First-principles data

## rhombohedral ZrGeN2 (R-3m)
MACE-MPA-0 (machine-learned potential) results
E_f: -0.48 eV atom⁻¹

## orthorhombic InGaPAs (Pmn21), under biaxial strain of -2% in the (001) plane
PBEsol+D3(BJ) results
computed direct band gap: 0.380 eV

## tetragonal MgLaYO4 (I4mm), at p = 4 GPa
PET-MAD-S 1.6 (machine-learned potential) results
cell volume per atom: 12.3 Å³ per atom

## trigonal WMoS3Se (P3m1), under biaxial strain of -0.5% in the (0001) plane
GFN1-xTB (tight binding) results
remark: doubtful: it relaxed to a cell whose proportions differ from the given one's by over 8%
computed direct band gap: 0.852 eV

## 1T-germanium diselenide (P-3m1), at the lattice parameters of SnSe2
LDA results
remark: doubtful
DOS within ~0.2 eV of EF: 0.366 states/eV per atom

## PtSe2, sheet, +1% uniaxial strain in its plane, at right angles to a shortest lattice vector
GFN1-xTB (tight binding) results
remark: doubtful
effective mass of electrons: 0.44 m_0

## Mg2Mn3AlSe8 (R-3m), -1% biaxial strain in the (11-20) plane
PBEsol results
lattice parameter a: 7.525 angstrom
c lattice constant: 18.37 angstrom
density: 4.775 g/cm³
average nearest-neighbor distance: 2.531 angstrom
smallest first-neighbour distance of manganese: 2.534 angstrom
maximum first-shell bond length around manganese: 2.556 angstrom

## tetragonal Al2AsSb (P-4m2)
PET-MAD-S 1.6 (machine-learned potential) results
min. optical phonon freq. at Γ (imag. as negative): 77.46 cm-1

## trigonal NbVS2Se2 (P3m1), at p = 1.5 GPa
LDA (VWN) results
DOS within ~0.2 eV of EF: 0.818 states/eV per atom
spin polarization P close to the Fermi level: -4.38 %
highest spin moment of any atom: 0.476 μ_B

## monoclinic AgGaSSe (Pc), P1-type order, 50% pairs of dissimilar atoms
PET-OMAD-S (machine-learned potential) results
G_VRH: 17.81 GPa
Young's modulus (Voigt–Reuss–Hill average): 48.63 GPa
maximum phonon frequency at Γ (simulation cell): 330.1 cm-1
energy per atom referenced to the I212121 atomic arrangement: 3.819 meV/atom
Poisson's ratio (Voigt–Reuss–Hill average): 0.365
aggregate compressional wave velocity VP: 3.976 km/s

## cubic Sn3N4 (tin nitride) (I-43d)
WC results
computed band-gap energy: 0.29 eV
experiment: Sn3N4 (γ, spinel, Fd-3m): band gap = 1.55 eV

## hexagonal ScN (scandium nitride) (P63/mmc)
r2SCAN results
computed band-gap energy: 0.37 eV
experiment: ScN (Fm-3m): band gap = 0.9 eV

## bcc cesium
rev-vdW-DF2 results
DOS within ~0.2 eV of EF: 1.266 states/eV per atom
average Fermi velocity: 5.272 10⁵ m/s

## trigonal AlB2P2As (P3m1)
PBEsol results
cell volume per atom: 14.5 Å³ per atom

## wurtzite aluminum nitride, uniaxial strain ∥ [0001]: +1.6%, transverse dimensions constant
r2SCAN results
computed band-gap energy: 4.87 eV
experiment: unstrained AlN (adamantine, P63mc): band gap = 6.2 eV (300 K)

## α-gallium phosphate (P3121), under biaxial strain of +3.6% in the (0001) plane
LDA results
remark: doubtful
hole effective mass mh* harmonically averaged over directions: 5.189 m_0

## PbSeO3, sheet, +3% biaxial strain in its plane
PBE results
hole effective mass mh* harmonically averaged over directions: 2.692 m_0

## cubic Mg3Y2P4 (P-43m), at the lattice parameters of Mg3Y2As4
r2SCAN results
average nearest-neighbor distance: 2.714 angstrom
⟨d⟩ from the P site to its 5 NNs: 2.748 angstrom

## orthorhombic VS (vanadium monosulfide) (Cmcm), at the lattice parameters of VSe
PBEsol results
magnetization M: 0.00 μB per atom

## HfVS4, atomically thin sheet, +2% in-plane biaxial strain
PBEsol results
magnetization M: 0.17 μB per atom

## orthorhombic Hf3ZrO8 (Cmmm), at p = 5 GPa
optB88-vdW results
computed band-gap energy: 3.58 eV

## HgSiN2 (P3m1), +2.4% biaxial strain in the (11-20) plane, other dimensions held
PBE results
average nearest-neighbor distance: 1.879 angstrom
smallest first-neighbour distance of silicon: 1.655 angstrom
maximum first-shell bond length around silicon: 1.655 angstrom

## cubic TlCl (thallium chloride) (Fm-3m)
PBE+SOC results
computed direct band gap: 2.304 eV
experiment: TlCl (Pm-3m): smallest direct gap = 3.42 eV

## AgInI2, atomically thin sheet, uniaxial strain of +0.8% parallel to the shortest primitive vector
PBE results
lattice parameter a: 4.630 angstrom
unit cell dimension b: 9.309 angstrom
average nearest-neighbor distance: 2.954 angstrom
geometric thickness (center to center of the outermost atoms): 5.391 angstrom
smallest first-neighbour distance of silver: 2.865 angstrom
maximum first-shell bond length around silver: 3.119 angstrom